Simulation summary

PdSeS [P2_12_12_1] by DFT-PBEsol → enthalpy of formation -0.29 eV/atom
TaMoS4 [Cm] by PBE+D3(BJ) → enthalpy of formation -1.10 eV/atom
Al2PAs [R3m] by SCAN (remark: doubtful: it includes the strain energy of another functional's geometry) → enthalpy of formation -0.66 eV/atom
CdMnTe2 [P-3m1] by PET-OMat-S (machine-learned potential) → enthalpy of formation -0.18 eV/atom